First-principles data

Within DFT-r2SCAN, Zr3ZnB [Cmcm] is found to have a magnetic moment of 0.00 μ_B/atom.
CaMnSnO4 [Pnma] was studied in r2SCAN+U with independent particles and r2SCAN+U's gap, at long wavelengths, where its long-wavelength birefringence in the independent-particle approximation equals 0.076 and its zero-frequency IPA refractive index n(0) equals 2.07.
YCu2ScTe4 [P2/m] was studied in DFT-HSE06, where its calculated smallest direct band-gap energy Eg,dir equals 1.15 eV.
La5B2O2N4 [C2/m] was studied in DFT-r2SCAN, where its density equals 6.75 g/cm3, its formation energy ΔEcp relative to the most competing phases equals -1 meV atom⁻¹, its E_coh equals 6.39 eV atom⁻¹ and its density of states at the Fermi energy equals 0.22 per eV per atom.
Within DFT-HSE06, α-Cd3TeO6 is found to have a calculated smallest direct band-gap energy Eg,dir of 2.38 eV.
ZnIn2SnP4 [I-42m] was studied in strained cells' stresses (r2SCAN+rVV10), where its longitudinal elastic constant supplied to AMSET equals 123 GPa.
Within DFT-r2SCAN, Ni6H [P-3m1] is found to have a compression modulus of 205 GPa.
K3Pt4Cd4 [I-43m] was studied in DFT-r2SCAN, where its E_form equals -0.13 eV atom⁻¹.